Simulation summary

Crystal, Case, Functional, Remark, Result
melt-quenched amorphous InGaZnO4 (quench rate 3 K/ps), "O atom (neighbours Ga at 1.88 Å (which has 4 O), Ga at 1.90 Å (5 O), In at 2.10 Å (5 O)), pristine, quenched model 5", r2SCAN meta-GGA, not checked against measurements; a learned potential made the glass, O 1s BE shift (initial state only) vs. mean O BE of the defect-free film 0.14 eV
"amorphous multicomponent oxide with In, Ga and Zn cations in a mole ratio of 2:1:1", "O atom (bonded to 2 In and 1 Zn; to 2 In, 1 Ga and 1 Zn without the defect; 2.85 Å from the defect) at an O vacancy (charge +2; the missing O was bonded to 4 In; nearest metals In at 2.1 Å, In at 2.5 Å, In at 2.6 Å, In at 2.7 Å and Zn at 3.6 Å)", r2SCAN meta-GGA, "not checked against measurements; a learned potential made the glass; without the cell's charged background, about 0.2 eV higher per unit of positive charge; with the core hole its sign may differ", "O 1s BE shift (initial state only) vs. mean O BE of the defect-free film -0.20 eV; O 1s binding energy shift in the initial-state approximation, relative to the same atom without the defect 0.08 eV"
amorphous form of Ga2O3, "O atom (bonded to 3 Ga; 2.72 Å from the defect) at an O vacancy holding one H (charge -1; as H on metal; the missing O was bonded to 3 Ga; nearest metals Ga at 1.1 Å, Ga at 1.6 Å, Ga at 2.5 Å, Ga at 3.1 Å and Ga at 3.4 Å)", r2SCAN meta-GGA, "not checked against measurements; a learned potential made the glass; metals trap two of the electrons, and in HSE06 such forms are almost never as stable as charge +1; without the cell's charged background, about 0.2 eV higher per unit of positive charge; with the core hole its sign may differ", "O 1s BE shift (initial state only) vs. mean O BE of the defect-free film 0.45 eV; O 1s binding energy shift in the initial-state approximation, relative to the same atom without the defect 0.25 eV"
"amorphous multicomponent oxide with In, Ga and Zn cations in a mole ratio of 1:3:2", "O atom (bonded to 4 Zn; 3.75 Å from the defect) at interstitial H (charge -1; as a hydroxyl; nearest metals Ga at 2.4 Å, Zn at 2.5 Å, Zn at 2.5 Å, Zn at 2.7 Å and Ga at 2.7 Å)", r2SCAN meta-GGA, "not checked against measurements; a learned potential made the glass; metals trap two of the electrons, and in HSE06 such forms are almost never as stable as charge +1; includes a lasting rearrangement of the glass; without the cell's charged background, about 0.2 eV higher per unit of positive charge; with the core hole its sign may differ", "O 1s BE shift (initial state only) vs. mean O BE of the defect-free film 0.17 eV; O 1s binding energy shift in the initial-state approximation, relative to the same atom without the defect -0.10 eV"
amorphous indium zinc oxide with an atomic In:Zn ratio of 1:3, "O atom (bonded to 3 In and 1 Zn; 3.95 Å from the defect) at an O vacancy holding one H (charge +1; as H on metal; the missing O was bonded to 3 In and 1 Zn; nearest metals Zn at 2.0 Å, In at 2.1 Å, In at 2.2 Å, In at 2.7 Å and Zn at 2.8 Å)", r2SCAN meta-GGA, "not checked against measurements; a learned potential made the glass; without the cell's charged background, about 0.2 eV higher per unit of positive charge; with the core hole its sign may differ", "O 1s BE shift (initial state only) vs. mean O BE of the defect-free film 0.06 eV; O 1s binding energy shift in the initial-state approximation, relative to the same atom without the defect 0.09 eV"
amorphous In-Ga-Zn oxide (In:Ga:Zn = 5:1:6), "O atom (bonded to 2 In and 2 Zn; 2.73 Å from the defect) at an O vacancy holding one H (charge -1; as H on metal; the missing O was bonded to 2 In and 2 Zn; nearest metals Zn at 1.8 Å, In at 2.0 Å, Zn at 2.3 Å, In at 2.7 Å and In at 3.7 Å)", r2SCAN meta-GGA, "not checked against measurements; a learned potential made the glass; it may ionize in a larger cell; metals trap two of the electrons, and in HSE06 such forms are almost never as stable as charge +1; without the cell's charged background, about 0.2 eV higher per unit of positive charge; with the core hole its sign may differ", "O 1s BE shift (initial state only) vs. mean O BE of the defect-free film 0.32 eV; O 1s binding energy shift in the initial-state approximation, relative to the same atom without the defect 0.27 eV"
"amorphous multicomponent oxide with In, Ga and Zn cations in a mole ratio of 3:1:2", "O atom (bonded to 3 In and 1 Ga; 2.44 Å from the defect) at interstitial H (charge -1; as H on metal; nearest metals Ga at 1.7 Å, In at 1.9 Å, Zn at 2.2 Å, Ga at 3.0 Å and In at 3.4 Å)", r2SCAN meta-GGA, "not checked against measurements; a learned potential made the glass; the structure isn't a minimum in HSE06; usually not the lowest form at this charge; without the cell's charged background, about 0.2 eV higher per unit of positive charge; with the core hole its sign may differ", "O 1s BE shift (initial state only) vs. mean O BE of the defect-free film 0.26 eV; O 1s binding energy shift in the initial-state approximation, relative to the same atom without the defect -0.04 eV"
amorphous In-Ga-Zn oxide (In:Ga:Zn = 3:2:1), "O atom (bonded to 1 In and 2 Ga; 3.13 Å from the defect) at an O vacancy (charge 0; the missing O was bonded to 2 In and 1 Ga; nearest metals In at 1.8 Å, In at 2.3 Å, Ga at 2.6 Å, Ga at 3.0 Å and Ga at 3.3 Å)", r2SCAN meta-GGA, not checked against measurements; a learned potential made the glass; it may ionize in a larger cell; with the core hole its sign may differ, "O 1s BE shift (initial state only) vs. mean O BE of the defect-free film 0.81 eV; O 1s binding energy shift in the initial-state approximation, relative to the same atom without the defect 0.05 eV"